Computed values

| crystal | symmetry | functional | avg. NN distance at the Ag site (9 neighbors) [Å] |
|---|---|---|---|
| monoclinic Au$_3$AgS$_2$ | #12 | PBE | 3.077 |